Computed values

1. Ga5Al2As6Sb [R3m], neutral vacant Ga site (site 4 of 5), vs. pure elements, 42 atoms/cell: DFT-PBEsol (remark: doubtful: it relaxed to a cell whose proportions differ from the given one's by over 8%) formation enthalpy 3.0 eV
2. SrCaAg2 [Pmma], neutral Ca vacancy, 32-atom cell, from the pure elements: DFT-PBEsol formation enthalpy 2.0 eV
3. Hf4RhCu [P4/mmm], Ag-for-Cu substitution, 1 in every 4 substituted: DFT-PBEsol substitutional energy 0.2 eV
4. Rb2Hg2SnI4 [I4/mmm]: DFT-PBEsol bulk modulus B_0 16 GPa
5. FeCo2Ga [Fm-3m]: DFT-HSE06 density of electronic states g(E) within roughly 0.4 eV on either side of the Fermi level 0.512 states/eV per atom, spin polarization near the Fermi level -49.85 %, largest on-site spin moment 3.166 μ_B
6. Sc5AsSe5 [C2/m], (100) surface, 5.7 Å film: HSE12s (remark: doubtful: it includes the strain energy of another functional's geometry) surface formation energy 1.4 J/m²
7. CaIrAl4Si2 [P4/mmm], Mg substituting for Ca, 1 in 4: rMS-RPBEl (remark: doubtful: it includes the strain energy of another functional's geometry) substitutional energy 1.8 eV
8. Cs2PbCl2At2 [I4/mmm], (100) surface, 5.7 Å film: DFT (LDA) valence band maximum below the vacuum level 5.6 eV
9. RuRhAl12 [Amm2], neutral vacant Al site (next to 9 Al, 1 Rh and 1 Ru), simulation box of 28 atoms: HSE03 density of electronic states g(E) within roughly 0.4 eV on either side of the Fermi level 0.248 states/eV per atom
10. Mg7CuO8 [P4/mmm], neutral vacant Mg site (site 1 of 4), simulation box of 32 atoms: DFT-PBEsol (remark: doubtful: a missing or small moment may come from starting with too little spin, or none) density of electronic states g(E) within roughly 0.4 eV on either side of the Fermi level 0.066 states/eV per atom
11. Mn8N [Fm-3m]: DFT-r2SCAN (remark: doubtful) unit-cell parameter a 7.750 Å
12. HfZrC [P3m1]: HISS density of electronic states g(E) within roughly 0.2 eV on either side of the Fermi level 0.482 states/eV per atom, average band velocity magnitude at E_F 4.211 10⁵ m/s
13. Cs3RbCa2H8 [Amm2]: MACE-MPA-0+D3(BJ) (machine-learned potential) bulk modulus B_0 24 GPa
14. LaCo2SiP [I4mm], neutral P vacancy, 25-atom cell, from the pure elements: MACE-MPA-0 (machine-learned potential) formation enthalpy 3.8 eV
15. ordered Hf0.8Ti0.2S0.2Se1.8 [Cm]: PET-OMAD-S+D3(BJ) (machine-learned potential) (remark: without LO-TO splitting) ω_max(Γ) 316 cm-1
16. CdZn6Te7 [R3m], neutral vacant Te site (site 3 of 7), vs. pure elements, 42 atoms/cell: PET-OMAD-S (machine-learned potential) formation enthalpy 3.2 eV